First-principles data

[PBE0-D3(BJ)//ωB97X-D3(BJ)] gaseous C6F12O, name: perfluoro(2-methyl-3-pentanone): IE_v = 11.34 eV, adiabatic ionisation potential (AIP) = 10.81 eV
[r2SCAN+rVV10] bilayer of α-In2Se3-type In2S3 (fourfold side down) sliding from AbBcA BaAcB to AbBcA CbBaC stacking, stacking notation starts at the bottom, capitals mark anions (remark: not checked against measurements; rough, as the gap is nearly or fully closed; a layer's own planes slip at some shifts, so it may keep its form only by symmetry): change in the vacuum-to-vacuum electric potential difference, top minus bottom = 7.7 mV, switchable out-of-plane polarization P_2D (half the absolute change in dipole per area) = 0.034 pC/m, interlayer binding energy (in AbBcA BaAcB stacking) = 15.88 meV/Å², peak interlayer shear stress (out of AbBcA BaAcB stacking) = 351 MPa
[HSE06] O vacancy decorated with 2 H near the interface of amorphous SiO2 on amorphous InGaZnO4 (model no. 2), z = 0.5 Å into amorphous SiO2, with z = 0 at interface 2 (remark: one site in one model; includes a wider rearrangement of the stack; the passivant doesn't stay bonded at the defect; not checked against measurements): BE (positive if bound) vs. 2 separate interstitial H 5.0 Å into a-SiO2, EF set at the a-InGaZnO4 VBM = 0.91 eV
[RPBE//rev-vdW-DF2] reaction Ru(CH2CHCHCH2)(CO)3* + O* → Ru(CH2CHCHCH2)(CO)2* + CO2* on the Ru(0001) surface (remark: the saddle is only one stage's, and another may be higher; DFT didn't follow the whole path): ETS − EIS, with the reactants adsorbed separately as the initial state = 2.04 eV